Task: estimate the optB88-vdW//PBE0-D3(BJ) result for the gas-phase reaction Al(C2H5)3 → AlH(C2H5)2 + C2H4 (remark: the same calculation in ωB97M-V missed its lab check).
Answer: reaction enthalpy Δ_rH at T = 298 K 110.9 kJ/mol

Q: What does PBE0-D3(BJ)//ωB97X-D3(BJ) give for the gas-phase oxidative addition Rh(C2H4)(acac) + H2O → RhH(C2H4)(acac)(OH) (acac: acetylacetonate) (remark: the same calculation in ωB97M-V missed its lab check on transition metals' reaction enthalpies; a species has a lower, rearranged form)?
A: The enthalpy change of the reaction at 298 K is -25.5 kJ/mol.

Q: What does PBE0-D3(BJ)//ωB97X-D3(BJ) give for the gas-phase oxidative addition RhCl(CO) + SiH2Cl2 → Rh(SiH2Cl)Cl2(CO) (remark: the same calculation in ωB97M-V missed its lab check on transition metals' reaction enthalpies)?
A: The enthalpy change of the reaction at 298 K is -82.5 kJ/mol.

Q: What does ωB97M-V//ωB97X-D3(BJ) give for the homogeneous gas reaction in which SiCl(CH₃)₃ and AlCl₃ swap ligands to yield SiCl₂(CH₃)₂ and Al(CH₃)Cl₂ (remark: not checked against measurements)?
A: The enthalpy change of the reaction at 298 K is 37.5 kJ/mol, the Gibbs free energy change for the reaction at 100 °C and 1 bar is 30.1 kJ/mol, the Gibbs free energy change for the reaction at 200 °C and 1 bar is 28.4 kJ/mol, the Gibbs free energy change for the reaction at 300 °C and 1 bar is 26.8 kJ/mol and the Gibbs free energy change for the reaction at 400 °C and 1 bar is 25.2 kJ/mol.

Q: What does ωB97M-V//ωB97X-D3(BJ) give for the gas-phase protolysis MoO2Br2 + HI → MoO2BrI + HBr (remark: this method missed its lab check on transition metals' reaction enthalpies)?
A: The enthalpy change of the reaction at 298 K is 5.8 kJ/mol, the Gibbs free energy change for the reaction at 100 °C and 1 bar is 3.9 kJ/mol, the Gibbs free energy change for the reaction at 200 °C and 1 bar is 3.5 kJ/mol, the Gibbs free energy change for the reaction at 300 °C and 1 bar is 3.1 kJ/mol and the Gibbs free energy change for the reaction at 400 °C and 1 bar is 2.6 kJ/mol.

Task: estimate the ωB97M-V//ωB97X-D3(BJ) result for the homogeneous gas reaction in which HfCl₄ and Si₂H₆ swap ligands to yield HfHCl₃ and SiH₃SiH₂Cl (remark: not checked against measurements).
Answer: enthalpy change of the reaction at 298 K 109.1 kJ/mol, Gibbs free energy change for the reaction at 100 °C and 1 bar 98.2 kJ/mol, Gibbs free energy change for the reaction at 200 °C and 1 bar 95.2 kJ/mol, Gibbs free energy change for the reaction at 300 °C and 1 bar 92.2 kJ/mol and Gibbs free energy change for the reaction at 400 °C and 1 bar 89.2 kJ/mol

Task: estimate the r2SCAN-D4//PBE0-D3(BJ) result for the gas-phase reaction Te(SiMe3)2 + NH3 → Te(SiMe3)(NH2) + SiHMe3 (remark: not checked against measurements).
Answer: reaction enthalpy ΔH_r at T = 298 K 133.5 kJ/mol

Q: What does ωB97M-V//ωB97X-D3(BJ) give for the bimolecular gas-phase addition step HCHO + MoO₂F₂ → Mo(HCOO)(OH)F₂ (remark: not checked against measurements)?
A: The enthalpy change of the reaction at 298 K is -45.9 kJ/mol, the Gibbs free energy change for the reaction at 100 °C and 1 bar is 4.6 kJ/mol, the Gibbs free energy change for the reaction at 200 °C and 1 bar is 18.3 kJ/mol, the Gibbs free energy change for the reaction at 300 °C and 1 bar is 31.7 kJ/mol and the Gibbs free energy change for the reaction at 400 °C and 1 bar is 45.0 kJ/mol.

Q: What does PBE0-D3(BJ)//ωB97X-D3(BJ) give for the homogeneous gas reaction in which SiF₄ and Al(CH₃)₃ swap ligands to yield SiF₃CH₃ and Al(CH₃)₂F (remark: not checked against measurements)?
A: The enthalpy change of the reaction at 298 K is -73.1 kJ/mol.

Q: What does PBE0-D3(BJ)//ωB97X-D3(BJ) give for SiH₂I₂ + OH → SiHI₂ + H₂O (abstraction, gas phase)?
A: The enthalpy change of the reaction at 298 K is -133.8 kJ/mol.

Q: What does ωB97M(2)//PBE0-D3(BJ) give for the gas-phase reaction HfCp(NMe2)3 + NH3 → Hf(NH2)(NMe2)3 + CpH (remark: not checked against measurements)?
A: The reaction enthalpy ΔH_r at T = 298 K is 96.4 kJ/mol.

Task: estimate the r2SCAN-D4//PBE0-D3(BJ) result for the gas-phase reaction VMe4 + H2O → VMe3(OH) + CH4 (remark: not checked against measurements).
Answer: reaction enthalpy ΔH_r at T = 298 K -161.9 kJ/mol

Q: What does CCSD(T)//PBE0-D3(BJ) give for the gas-phase reaction AsF3 + H2O → AsF2(OH) + HF (remark: not checked against measurements)?
A: The reaction enthalpy ΔH_r at T = 298 K is 13.4 kJ/mol.

Q: What does CCSD(T)//PBE0-D3(BJ) give for the gas-phase reaction Ta(OEt)5 → Ta(OH)(OEt)4 + C2H4 (remark: not checked against measurements)?
A: The reaction enthalpy ΔH_r at T = 298 K is 61.4 kJ/mol.

Q: What does CCSD(T)//PBE0-D3(BJ) give for the gas-phase reaction Hdmpd → dmpd + H (Hdmpd: 2,4-dimethyl-1,3-pentadiene, dmpd: 2,4-dimethylpentadienyl) (remark: not checked against measurements)?
A: The reaction enthalpy Δ_rH at T = 298 K is 350.9 kJ/mol.

Q: What does ωB97M-V//ωB97X-D3(BJ) give for the homogeneous gas reaction in which TiCl₄ and AlI₃ swap ligands to yield TiCl₃I and AlClI₂ (remark: not checked against measurements)?
A: The enthalpy change of the reaction at 298 K is 2.5 kJ/mol, the Gibbs free energy change for the reaction at 100 °C and 1 bar is -5.5 kJ/mol, the Gibbs free energy change for the reaction at 200 °C and 1 bar is -7.6 kJ/mol, the Gibbs free energy change for the reaction at 300 °C and 1 bar is -9.7 kJ/mol and the Gibbs free energy change for the reaction at 400 °C and 1 bar is -11.8 kJ/mol.

Q: What does ωB97M-V//PBE0-D3(BJ) give for the gas-phase reaction Zr(iPr)Cl3 → ZrHCl3 + propene (remark: not checked against measurements)?
A: The reaction enthalpy ΔH_r at T = 298 K is 123.4 kJ/mol, the reaction Gibbs free energy at 298 K and 1 bar is 77 kJ/mol, the reaction Gibbs free energy at 500 K and 1 bar is 43 kJ/mol and the reaction Gibbs free energy at 700 K and 1 bar is 9 kJ/mol.

Task: estimate the ωB97M-V//PBE0-D3(BJ) result for the gas-phase reaction Si3H8 + NH3 → SiH(SiH3)2(NH2) + H2.
Answer: reaction enthalpy ΔH_r at T = 298 K -22.1 kJ/mol, reaction Gibbs free energy at 298 K and 1 bar -16 kJ/mol, reaction Gibbs free energy at 500 K and 1 bar -12 kJ/mol and reaction Gibbs free energy at 700 K and 1 bar -10 kJ/mol

Q: What does r2SCAN-D4//ωB97X-D3(BJ) give for gas-phase silyl group transfer between Ta(CH₃)₃Cl₂ and SiH₄ producing Ta(SiH₃)(CH₃)₃Cl and HCl (remark: not checked against measurements)?
A: The enthalpy change of the reaction at 298 K is 184.5 kJ/mol.

Q: What does ωB97M(2)//PBE0-D3(BJ) give for the gas-phase reaction Mg(OiPr)2 + H2O → Mg(OH)(OiPr) + iPrOH (remark: not checked against measurements)?
A: The reaction enthalpy ΔH_r at T = 298 K is 1.2 kJ/mol.

Task: estimate the PW6B95-D3(BJ)//ωB97X-D3(BJ) result for gas-phase silyl group transfer between NbBr₅ and Si₂H₆ producing Nb(SiH₃)Br₄ and SiH₃Br (remark: not checked against measurements).
Answer: enthalpy change of the reaction at 298 K 5.2 kJ/mol

Task: estimate the ωB97M(2)//PBE0-D3(BJ) result for the gas-phase reaction AlHBr2 → AlBr + HBr (remark: the same calculation in ωB97M-V missed its lab check).
Answer: reaction enthalpy Δ_rH at T = 298 K 205.7 kJ/mol

Task: estimate the r2SCAN+rVV10//PBE0-D3(BJ) result for the gas-phase reaction AlH2(acac) → AlH2 + acac (acac: acetylacetonate) (remark: not checked against measurements).
Answer: reaction enthalpy Δ_rH at T = 298 K 565.8 kJ/mol

Q: What does PBE0-D3(BJ) give for the gas-phase reaction OsCp2 + H2O → OsCp(OH) + CpH (remark: not checked against measurements)?
A: The reaction enthalpy ΔH_r at T = 298 K is 267.3 kJ/mol and the ΔrS(298 K, 1 bar) is 68 J/(mol K).

Task: estimate the CCSD(T)//PBE0-D3(BJ) result for the gas-phase reaction Si(CH3)3(OC(CF3)(CHC(CF3)(O))) → Hhfac + Si(CH2)(CH3)2 (Hhfac: hexafluoroacetylacetone (enol)) (remark: not checked against measurements).
Answer: reaction enthalpy Δ_rH at T = 298 K 294.6 kJ/mol

Task: estimate the PBE0-D3(BJ) result for the gas-phase reaction Al(N(CH3)2)2(CH3) → Al(N(CH3)2)2 + CH3 (remark: not checked against measurements).
Answer: reaction enthalpy Δ_rH at T = 298 K 339.5 kJ/mol and entropy change of the reaction at 298 K and 1 bar 149 J/(mol K)

Q: What does ωB97M(2)//PBE0-D3(BJ) give for the gas-phase reaction Pb(NEtMe)2 → Pb(NHMe)(NEtMe) + C2H4 (remark: not checked against measurements)?
A: The reaction enthalpy ΔH_r at T = 298 K is 76.5 kJ/mol.

Q: What does r2SCAN-D4//ωB97X-D3(BJ) give for the protonolysis reaction MoCl₅ + HN(CH₃)₂ → Mo(N(CH₃)₂)Cl₄ + HCl in the gas phase (remark: the same calculation in ωB97M-V missed its lab check on transition metals' reaction enthalpies)?
A: The enthalpy change of the reaction at 298 K is -37.5 kJ/mol.

Task: estimate the ωB97M-V//ωB97X-D3(BJ) result for the bimolecular gas-phase addition step N₂H₄ + VOCl₃ → V(NH₂NH)(OH)Cl₃ (remark: not checked against measurements).
Answer: enthalpy change of the reaction at 298 K 35.8 kJ/mol, Gibbs free energy change for the reaction at 100 °C and 1 bar 99.3 kJ/mol, Gibbs free energy change for the reaction at 200 °C and 1 bar 116.1 kJ/mol, Gibbs free energy change for the reaction at 300 °C and 1 bar 132.7 kJ/mol and Gibbs free energy change for the reaction at 400 °C and 1 bar 148.9 kJ/mol

Task: estimate the PBE0-D3(BJ) result for the gas-phase reaction Ga(NMe2)3 + HF → GaF(NMe2)2 + HNMe2 (remark: not checked against measurements).
Answer: reaction enthalpy ΔH_r at T = 298 K -59.5 kJ/mol and ΔrS(298 K, 1 bar) 42 J/(mol K)

Task: estimate the PW6B95-D3(BJ)//ωB97X-D3(BJ) result for the gas-phase reaction H2O + cyclo[OSiH2OSiH2] → HOSiH2OSiH2OH (second reactant: a molecular model of a siloxane ring of two Si; surface modeled: silica) (remark: not checked against measurements).
Answer: enthalpy change of the reaction at 298 K -117.1 kJ/mol

Q: What does r2SCAN-D4//PBE0-D3(BJ) give for the gas-phase reaction Ti(CH3)2Cp2 → TiCp2 + C2H6 (remark: not checked against measurements)?
A: The reaction enthalpy Δ_rH at T = 298 K is 33.5 kJ/mol.